First-principles data

* amorphous InGaZnO₄ with a low mass density of 4.75 g cm⁻³, In atom (bonded to 5 O at 2.06 to 2.37 Å), pristine, quenched model 6: LAK on r2SCAN geometries (remark: such values missed their lab check, which had only other elements; a learned potential made the glass) quadrupole coupling C_Q of ¹¹⁵In -170 MHz